First-principles data

| Crystal | Functional | Volume per atom [Å^3/atom] |
|---|---|---|
| chalcopyrite-type BeSiP2 | PBE | 17 |